DFT results

| Crystal | Case | Theory | Remark | Result |
|---|---|---|---|---|
| missing O atom with 2 H atoms added, near the boundary of amorphous Al2O3 on amorphous InGaZn4O7 | depth in a-InGaZn4O7 = 1.0 Å, relative to interface 1 | TASK | one site in one model; the glass itself may hold the carrier; the same calculation in HSE06 missed its lab check | (+2/0) charge transition level above the a-InGaZn4O7 VBM 2.17 eV |
| an O vacancy with added 2 H near the interface of amorphous HfO2 on amorphous InGaZn4O7 | 1.0 Å into the amorphous HfO2 from interface 1 | HISS | one site in one model; one charge is only metastable; the passivant doesn't stay bonded at the defect; the defect moves or rebonds away from this site; its depth differs with its charge; the same calculation in HSE06 missed its lab check | (+4/0) charge transition level above the a-InGaZn4O7 VBM 3.87 eV |